DFT results

We ran optB88-vdW//rev-vdW-DF2 on the reaction AlH(CH3)* → AlH* + CH3* on Al-terminated γ-TiAl(110) (remark: the same calculation in rev-vdW-DF2 missed its lab check; no saddle was found on the path) and found that its maximum energy along the proposed reaction path, relative to the adsorbed reactant is 0.48 eV.